hexagonal KAu₅ [P6/mmm], at the r2SCAN equilibrium geometry by r²SCAN → ballistic conductance per area (across the (0001) plane) 0.504 ×10¹⁵ S/m², ballistic conductance per area (across the (10-10) plane) 0.369 ×10¹⁵ S/m², ballistic conductance per area (across the (11-20) plane) 0.376 ×10¹⁵ S/m², ballistic conductance per area (across the (10-11) plane) 0.481 ×10¹⁵ S/m²
hexagonal La₂Al₂I [P6₃/mmc], at the r2SCAN equilibrium geometry by r²SCAN + spin-orbit coupling (remark: without dispersion, so weakly bound layers or chains may lie too far apart) → ballistic conductance per area (across the (0001) plane) 0.0880 ×10¹⁵ S/m², ballistic conductance per area (across the (10-10) plane) 0.297 ×10¹⁵ S/m², ballistic conductance per area (across the (11-20) plane) 0.304 ×10¹⁵ S/m², ballistic conductance per area (across the (10-11) plane) 0.291 ×10¹⁵ S/m²
hexagonal Zr₆CoAs₂ [P6̄2m], at the r2SCAN equilibrium geometry by GGA-PBEsol → ballistic conductance per area (across the (0001) plane) 0.783 ×10¹⁵ S/m², ballistic conductance per area (across the (10-10) plane) 0.313 ×10¹⁵ S/m², ballistic conductance per area (across the (11-20) plane) 0.316 ×10¹⁵ S/m², ballistic conductance per area (across the (10-11) plane) 0.702 ×10¹⁵ S/m²
hexagonal YMgAl [P6̄2m], at the r2SCAN equilibrium geometry by GGA-PBEsol → ballistic conductance per area (across the (0001) plane) 0.151 ×10¹⁵ S/m², ballistic conductance per area (across the (10-10) plane) 0.0914 ×10¹⁵ S/m², ballistic conductance per area (across the (11-20) plane) 0.0890 ×10¹⁵ S/m², ballistic conductance per area (across the (10-11) plane) 0.136 ×10¹⁵ S/m²
CsCl-type ruthenium monosilicide [Pm3̄m], at the r2SCAN equilibrium geometry by HSE → ballistic conductance per area (across the (001) plane) 0.435 ×10¹⁵ S/m², ballistic conductance per area (across the (110) plane) 0.436 ×10¹⁵ S/m², ballistic conductance per area (across the (111) plane) 0.440 ×10¹⁵ S/m²
hexagonal Zr₅InPb₃ [P6₃/mcm], at the r2SCAN equilibrium geometry by r²SCAN → ballistic conductance per area (across the (0001) plane) 0.413 ×10¹⁵ S/m², ballistic conductance per area (across the (10-10) plane) 0.217 ×10¹⁵ S/m², ballistic conductance per area (across the (11-20) plane) 0.219 ×10¹⁵ S/m², ballistic conductance per area (across the (10-11) plane) 0.367 ×10¹⁵ S/m²
L21 ScAg₂In, at the r2SCAN equilibrium geometry by r²SCAN → ballistic conductance per area (across the (001) plane) 0.470 ×10¹⁵ S/m², ballistic conductance per area (across the (110) plane) 0.477 ×10¹⁵ S/m², ballistic conductance per area (across the (111) plane) 0.510 ×10¹⁵ S/m²
rhombohedral Ca₃Au₄ [R3̄], at the r2SCAN equilibrium geometry by r²SCAN → ballistic conductance per area (across the (0001) plane) 0.345 ×10¹⁵ S/m², ballistic conductance per area (across the (10-10) plane) 0.311 ×10¹⁵ S/m², ballistic conductance per area (across the (11-20) plane) 0.310 ×10¹⁵ S/m², ballistic conductance per area (across the (10-11) plane) 0.345 ×10¹⁵ S/m²
hexagonal BaAg₂ [P6/mmm], at the r2SCAN equilibrium geometry by LAK → ballistic conductance per area (across the (0001) plane) 0.233 ×10¹⁵ S/m², ballistic conductance per area (across the (10-10) plane) 0.341 ×10¹⁵ S/m², ballistic conductance per area (across the (11-20) plane) 0.343 ×10¹⁵ S/m², ballistic conductance per area (across the (10-11) plane) 0.323 ×10¹⁵ S/m²
YPd3S4 [Pm-3n], r2SCAN structure by GGA-PBEsol → ballistic conductance per area (across the (001) plane) 0.264 ×10¹⁵ S/m², ballistic conductance per area (across the (110) plane) 0.289 ×10¹⁵ S/m², ballistic conductance per area (across the (111) plane) 0.304 ×10¹⁵ S/m²
YPt2Si2 [I4/mmm], r2SCAN structure by HSE → ballistic conductance per area (across the (001) plane) 0.744 ×10¹⁵ S/m², ballistic conductance per area (across the (100) plane) 0.608 ×10¹⁵ S/m², ballistic conductance per area (across the (110) plane) 0.587 ×10¹⁵ S/m², ballistic conductance per area (across the (101) plane) 0.644 ×10¹⁵ S/m², ballistic conductance per area (across the (111) plane) 0.611 ×10¹⁵ S/m²
hexagonal ZrNiGa [P6̄2m] by r²SCAN (remark: not checked against measurements; the lattice has imaginary phonons at 295 K in one or more functionals) → ballistic conductance per area (across the (0001) plane) 0.572 ×10¹⁵ S/m², ballistic conductance per area (across the (10-10) plane) 0.0845 ×10¹⁵ S/m², ballistic conductance per area (across the (11-20) plane) 0.0855 ×10¹⁵ S/m², ballistic conductance per area (across the (10-11) plane) 0.495 ×10¹⁵ S/m², ballistic conductance per area (mean over all planes) 0.298 ×10¹⁵ S/m²